Computed values

crystal & symmetry & method & result \\
\hline
monoclinic Li4NiGeO6 & #5 & r2SCAN+U & n(Ni 3d) per atom summed over filled states 8.0; VBM-referenced center of mass of the occupied Ni 3d partial DOS -3.44 eV; n(Ge 4s) per atom summed over filled states 0.6; VBM-referenced center of mass of the occupied Ge 4s partial DOS -6.96 eV; n(Ge 4p) per atom summed over filled states 0.9; VBM-referenced center of mass of the occupied Ge 4p partial DOS -4.28 eV \\
monoclinic C11H15CrN2O10 & #15 & r2SCAN+rVV10 & n(N 2p) per atom summed over filled states 3.2; VBM-referenced center of mass of the occupied N 2p partial DOS -5.68 eV; n(H 1s) per atom summed over filled states 0.6; VBM-referenced center of mass of the occupied H 1s partial DOS -6.36 eV; n(Cr 3d) per atom summed over filled states 4.1; VBM-referenced center of mass of the occupied Cr 3d partial DOS -2.18 eV \\
monoclinic Bi5Sb2O12 & #12 & DFT-r2SCAN & n(Bi 6s) per atom summed over filled states 1.8; mean energy of the filled bismuth 6s states measured from the Fermi level -11.07 eV; n(Bi 6p) per atom summed over filled states 1.3; mean energy of the filled bismuth 6p states measured from the Fermi level -6.20 eV; n(Sb 5s) per atom summed over filled states 0.9; mean energy of the filled antimony 5s states measured from the Fermi level -10.71 eV \\
Sr2CaAu & Pnma & DFT-r2SCAN & n(Au 5d) per atom summed over filled states 9.9; mean energy of the filled gold 5d states measured from the Fermi level -4.79 eV \\
orthorhombic La4P3Cl & #65 & r2SCAN+rVV10 & n(La 5d) per atom summed over filled states 2.0; mean energy of the filled lanthanum 5d states measured from the Fermi level -2.89 eV; n(La 4f) per atom summed over filled states 0.2; mean energy of the filled lanthanum 4f states measured from the Fermi level -2.18 eV; n(P 3p) per atom summed over filled states 3.8; mean energy of the filled phosphorus 3p states measured from the Fermi level -2.59 eV \\
orthorhombic Ta5Mn & #65 & DFT-r2SCAN & n(Ta 5d) per atom summed over filled states 4.1; mean energy of the filled tantalum 5d states measured from the Fermi level -1.89 eV; n(Mn 3d) per atom summed over filled states 5.7; mean energy of the filled manganese 3d states measured from the Fermi level -2.27 eV \\
FeNiRh2Pt & P21/m & DFT-r2SCAN & n(Pt 5d) per atom summed over filled states 9.0; mean energy of the filled platinum 5d states measured from the Fermi level -3.65 eV \\
cubic BaSrAuAs & #216 & r2SCAN+rVV10 & n(As 4p) per atom summed over filled states 4.8; VBM-referenced center of mass of the occupied As 4p partial DOS -1.24 eV \\
Zr3Zn2O & P4132 & DFT-r2SCAN & n(Zr 4d) per atom summed over filled states 3.2; mean energy of the filled zirconium 4d states measured from the Fermi level -1.78 eV; n(Zn 3d) per atom summed over filled states 9.9; mean energy of the filled zinc 3d states measured from the Fermi level -7.07 eV; n(O 2p) per atom summed over filled states 4.8; mean energy of the filled oxygen 2p states measured from the Fermi level -6.76 eV \\
cubic Lu4NiGa12 & #229 & DFT-r2SCAN & n(Ga 4s) per atom summed over filled states 1.0; mean energy of the filled gallium 4s states measured from the Fermi level -6.67 eV; n(Ga 4p) per atom summed over filled states 2.0; mean energy of the filled gallium 4p states measured from the Fermi level -3.84 eV \\
rhombohedral RbTl2LaCl6 & #146 & r2SCAN+rVV10 & n(La 4f) per atom summed over filled states 0.2; VBM-referenced center of mass of the occupied La 4f partial DOS -1.20 eV; n(Cl 3p) per atom summed over filled states 5.5; VBM-referenced center of mass of the occupied Cl 3p partial DOS -1.49 eV \\
orthorhombic Mg11Rh4In9 & #65 & DFT-r2SCAN & n(Rh 4d) per atom summed over filled states 8.8; mean energy of the filled rhodium 4d states measured from the Fermi level -2.21 eV; n(In 5s) per atom summed over filled states 1.4; mean energy of the filled indium 5s states measured from the Fermi level -5.66 eV; n(In 5p) per atom summed over filled states 2.7; mean energy of the filled indium 5p states measured from the Fermi level -3.05 eV \\
monoclinic TlCuScSe3 & #11 & r2SCAN+rVV10 & n(Se 4p) per atom summed over filled states 4.7; mean energy of the filled selenium 4p states measured from the Fermi level -2.39 eV \\
rhombohedral SrAl2O(BO3)2 & #167 & DFT-r2SCAN & n(Al 3p) per atom summed over filled states 0.7; VBM-referenced center of mass of the occupied Al 3p partial DOS -3.31 eV; n(B 2p) per atom summed over filled states 1.0; VBM-referenced center of mass of the occupied B 2p partial DOS -4.50 eV; n(O 2p) per atom summed over filled states 5.1; VBM-referenced center of mass of the occupied O 2p partial DOS -2.59 eV \\
trigonal PbAs2O6 & #162 & DFT-r2SCAN & n(As 4p) per atom summed over filled states 1.2; VBM-referenced center of mass of the occupied As 4p partial DOS -6.10 eV; n(O 2p) per atom summed over filled states 4.9; VBM-referenced center of mass of the occupied O 2p partial DOS -3.40 eV \\
trigonal RbCd(SO4)2 & #147 & DFT-r2SCAN & n(Rb 4p) per atom summed over filled states 6.0; mean energy of the filled rubidium 4p states measured from the Fermi level -7.94 eV; n(Cd 4d) per atom summed over filled states 9.9; mean energy of the filled cadmium 4d states measured from the Fermi level -5.96 eV; n(S 3p) per atom summed over filled states 1.2; mean energy of the filled sulfur 3p states measured from the Fermi level -5.82 eV \\
trigonal LaGaTeO6 & #163 & DFT-r2SCAN & n(O 2p) per atom summed over filled states 4.9; VBM-referenced center of mass of the occupied O 2p partial DOS -1.93 eV \\
triclinic C13H14ClNO7S & #2 & r2SCAN+rVV10 & n(C 2p) per atom summed over filled states 2.6; VBM-referenced center of mass of the occupied C 2p partial DOS -4.76 eV; n(H 1s) per atom summed over filled states 0.7; VBM-referenced center of mass of the occupied H 1s partial DOS -5.04 eV; n(O 2p) per atom summed over filled states 4.5; VBM-referenced center of mass of the occupied O 2p partial DOS -3.52 eV \\
orthorhombic C6H2Cl4InN2S4 & #63 & r2SCAN+rVV10 & n(Cl 3p) per atom summed over filled states 5.5; VBM-referenced center of mass of the occupied Cl 3p partial DOS -2.45 eV \\
rhombohedral Rb2Sc(IO3)6 & #148 & DFT-r2SCAN & n(O 2p) per atom summed over filled states 4.9; mean energy of the filled oxygen 2p states measured from the Fermi level -2.07 eV \\
tetragonal La2Ir4GeSb3 & #115 & DFT-r2SCAN & n(Ge 4s) per atom summed over filled states 1.4; mean energy of the filled germanium 4s states measured from the Fermi level -9.06 eV; n(Ge 4p) per atom summed over filled states 2.7; mean energy of the filled germanium 4p states measured from the Fermi level -3.66 eV; n(Sb 5s) per atom summed over filled states 1.5; mean energy of the filled antimony 5s states measured from the Fermi level -10.65 eV \\
orthorhombic La5IrSn2 & #55 & DFT-r2SCAN & n(La 5d) per atom summed over filled states 2.1; mean energy of the filled lanthanum 5d states measured from the Fermi level -1.78 eV; n(La 4f) per atom summed over filled states 0.2; mean energy of the filled lanthanum 4f states measured from the Fermi level -1.64 eV; n(Ir 5d) per atom summed over filled states 7.9; mean energy of the filled iridium 5d states measured from the Fermi level -2.92 eV \\
FePd9Au2 & P4/mmm & DFT-r2SCAN & n(Fe 3d) per atom summed over filled states 6.3; mean energy of the filled iron 3d states measured from the Fermi level -4.08 eV; n(Pd 4d) per atom summed over filled states 9.3; mean energy of the filled palladium 4d states measured from the Fermi level -2.51 eV; n(Au 5d) per atom summed over filled states 9.7; mean energy of the filled gold 5d states measured from the Fermi level -4.08 eV \\
K2BaHgAs2 & Pmc21 & r2SCAN+rVV10 & n(As 4s) per atom summed over filled states 1.8; mean energy of the filled arsenic 4s states measured from the Fermi level -9.87 eV; n(As 4p) per atom summed over filled states 4.7; mean energy of the filled arsenic 4p states measured from the Fermi level -1.44 eV \\
monoclinic La3RhSn3 & #12 & DFT-r2SCAN & n(Sn 5s) per atom summed over filled states 1.3; mean energy of the filled tin 5s states measured from the Fermi level -7.35 eV; n(Sn 5p) per atom summed over filled states 2.7; mean energy of the filled tin 5p states measured from the Fermi level -2.17 eV \\
tetragonal LaNi2SnSb & #129 & DFT-r2SCAN & n(La 5d) per atom summed over filled states 2.3; mean energy of the filled lanthanum 5d states measured from the Fermi level -2.53 eV; n(La 4f) per atom summed over filled states 0.2; mean energy of the filled lanthanum 4f states measured from the Fermi level -1.63 eV; n(Ni 3d) per atom summed over filled states 8.9; mean energy of the filled nickel 3d states measured from the Fermi level -1.80 eV \\
monoclinic U2Mo3Ge4 & #14 & DFT-r2SCAN & n(U 6d) per atom summed over filled states 2.9; mean energy of the filled uranium 6d states measured from the Fermi level -3.25 eV; n(U 5f) per atom summed over filled states 2.9; mean energy of the filled uranium 5f states measured from the Fermi level -0.70 eV; n(Mo 4d) per atom summed over filled states 5.3; mean energy of the filled molybdenum 4d states measured from the Fermi level -2.33 eV \\
cubic NbFe4Au & #216 & DFT-r2SCAN & n(Nb 4d) per atom summed over filled states 4.4; mean energy of the filled niobium 4d states measured from the Fermi level -2.60 eV; n(Fe 3d) per atom summed over filled states 6.8; mean energy of the filled iron 3d states measured from the Fermi level -2.61 eV; n(Au 5d) per atom summed over filled states 9.6; mean energy of the filled gold 5d states measured from the Fermi level -5.37 eV \\
triclinic C10H9ClN2O & #2 & r2SCAN+rVV10 & n(C 2p) per atom summed over filled states 2.7; VBM-referenced center of mass of the occupied C 2p partial DOS -5.28 eV; n(H 1s) per atom summed over filled states 0.6; VBM-referenced center of mass of the occupied H 1s partial DOS -6.27 eV; n(O 2p) per atom summed over filled states 4.7; VBM-referenced center of mass of the occupied O 2p partial DOS -3.47 eV \\
monoclinic NaTl3Tc2O8 & #12 & DFT-r2SCAN & n(O 2p) per atom summed over filled states 4.8; mean energy of the filled oxygen 2p states measured from the Fermi level -4.83 eV \\
hexagonal Y3RhSn3Ge2 & #189 & DFT-r2SCAN & n(Y 4d) per atom summed over filled states 2.1; mean energy of the filled yttrium 4d states measured from the Fermi level -2.75 eV; n(Rh 4d) per atom summed over filled states 8.5; mean energy of the filled rhodium 4d states measured from the Fermi level -2.90 eV; n(Sn 5s) per atom summed over filled states 1.4; mean energy of the filled tin 5s states measured from the Fermi level -7.85 eV \\
orthorhombic MnS2 & #58 & DFT-r2SCAN & n(Mn 3d) per atom summed over filled states 5.3; mean energy of the filled manganese 3d states measured from the Fermi level -3.69 eV; n(S 3p) per atom summed over filled states 4.6; mean energy of the filled sulfur 3p states measured from the Fermi level -3.75 eV \\